Within DFT (r2SCAN), YPb in #63 is found to have an average DOS within approximately ±0.2 eV of the Fermi level of 0.534 states/eV per atom and a Fermi velocity averaged over the Fermi surface of 5.025 10⁵ m/s.
Within PET-MAD-S 1.6 (machine-learned potential), ordered Mg₀.₈Cd₀.₂Te in #160 is found to have a frequency of the lowest Γ-point optical mode (negative values denote imaginary frequencies) of 22.89 cm^-1, an orientation-averaged phonon thermal conductivity at room temperature of 6.771 W/mK, a κ_L (⊥ c, 300 K) of 7.767 W/mK and a mean phonon thermal conductivity κ_ph at room temperature, excluding phonon-isotope scattering of 7.010 W/mK.
BeTe in #136 (-2% uniaxial deformation along [110]) was studied in DFT (r2SCAN), where its avg. transverse strain ε_T equals 0.603 %.
Within SCAN0, CdZn₂Te₃ in #156 is found to have a calculated energy band gap of 2.58 eV.